- hydrogen-terminated Si(001)-2×1 surface, in-plane strain −3.0% (positive = tensile), reaction Si2H6(g) + H* → SiH3* + SiH4(g) (exchange with a surface group; the molecule's Si atom gives one of its own H atoms to the leaving group, and takes the surface's) at a surface Si atom, 2.22 nm² slab cell: transition-state theory on RPBE//r2SCAN+rVV10 (remark: not checked against measurements) log10 of the rate of crossing the barrier in s⁻¹ (from the gas at 1 Torr, per free site, 400 °C) -12.4, log10 of the rate of crossing the barrier in s⁻¹ (from the gas at 1 Torr, per free site, 600 °C) -8.9, log10 of the rate of crossing the barrier in s⁻¹ (from the gas at 1 Torr, per free site, 800 °C) -6.7, log10 of the rate of crossing the barrier in s⁻¹ (from the gas at 1 Torr, per free site, 1000 °C) -5.1
- a-InGaZnO4 at a low density of 5.53 g/cm³, Ga atom (bonded to 4 O; 3.95 Å from the defect) at an O vacancy (charge +2; the missing O was bonded to 2 In and 1 Ga; nearest metals In at 2.2 Å, Ga at 2.3 Å, In at 2.4 Å, In at 3.3 Å and Ga at 3.6 Å): LAK on r2SCAN geometries (remark: such values missed their lab check; a learned potential made the glass; the sign means little, as η is near 1) quadrupole coupling C_Q of ⁷¹Ga -10.2 MHz
- amorphous SiO2 with 4.1 Si-CH3 per nm², surface Si atom (bonded to 4 O; 2.2 Å below the adsorbate-free surface's top heavy atom) beside reacted RuO4 (turned into CH3O4Ru (with CH3 from the slab, on Si)), coverage 0.69 per nm²: r2SCAN ΔSCF on r2SCAN+rVV10 geometries (remark: its lab check passed, but had no case like this; one small patch, and a learned potential made the glass; other products may be lower) core-level Si 2p3/2 binding energy (from the vacuum level of the adsorbate-free surface, calibrated to one measured line) 108.03 eV, core-level Si 2p3/2 binding-energy shift (relative to the substrate's own line) -0.06 eV, initial-state part of the Si 2p3/2 shift (relative to the substrate's own line) -0.16 eV, final-state (screening) part of the Si 2p3/2 shift (relative to the substrate's own line) 0.10 eV
- ZnTe (F-43m), Hf on Zn's site: G0W0@r2SCAN + r2SCAN+rVV10 relaxation energies (remark: spin-orbit coupling matters here, and is left out; less sure for a partly filled d or f shell; not converged with the cell's size; not checked against measurements) transition level above valence band (+2/+1) 1.29 eV
- wurtzite AlN co-doped with Ca (8.33% of cation sites) and Si (8.33% of cation sites), (0001) film, εxx = εyy = +3%, single SQS cell (Al40Ca4Si4N48), single ferroelectric domain: r2SCAN (remark: not checked against measurements) elastic constant C11 304 GPa, elastic constant C12 94 GPa, elastic constant C13 105 GPa, elastic constant C33 262 GPa, elastic constant C44 116 GPa
- non-crystalline HfO2 with 6.7 surface OH groups per square nanometer, reaction PhSH → SPh* + H* (by S-H scission; PhSH = benzenethiol), 10 Pa gas pressure, 1.19 nm² cell: transition-state theory on r2SCAN+rVV10 (remark: this method missed its lab check on sticking probabilities; one patch of a glass that a learned potential made; the product can fall back, so it assumes a further step that takes 1 s; with estimated vibrations) log10 of the net rate per site in s⁻¹, ignoring competing reactions (150 °C) -2.1, log10 of the net rate per site in s⁻¹, ignoring competing reactions (250 °C) -4.4, log10 of the net rate per site in s⁻¹, ignoring competing reactions (350 °C) -5.9, log10 of the net rate per site in s⁻¹, ignoring competing reactions (450 °C) -7.0
- beta-Si3N4 (P63/m), interstitial Ir, net spin 1 μB at charge -2 and 0 μB at charge -3, in a metastable form at charge -3: HSE06 + one-dimensional multiphonon theory (remark: one charge is never the lowest (negative U); the repulsion is overstated; such values missed their lab check badly, and real capture can be far faster) direct multiphonon capture cross-section at 300 K (electron capture at charge -2) 4.4e-22 cm², direct multiphonon capture cross-section at 150 K (electron capture at charge -2) 1.2e-23 cm², direct multiphonon capture cross-section at 450 K (electron capture at charge -2) 2.7e-21 cm², direct multiphonon capture coefficient at 300 K (electron capture at charge -2) 6e-15 cm³/s, activation energy of the capture cross-section near 300 K (electron capture at charge -2) 0.12 eV
- the transition state of the gas-phase reaction Ru(C6H6) + Si(NH2)4 → RuH(NHSi(NH2)3)(C6H6), singlet path; second reactant: a molecular model of an amino group; surface modeled: silicon nitride: ωB97X-D3(BJ) (remark: another of the model's groups binds in the highest saddle, which may lie too low) H-N distance (breaking bond) 1.32 Å, H-N Mayer bond order (breaking bond) 0.37, Ru-H distance (forming bond) 1.66 Å, Ru-H Mayer bond order (forming bond) 0.58, Ru-N distance (forming bond) 2.19 Å, Ru-N Mayer bond order (forming bond) 0.39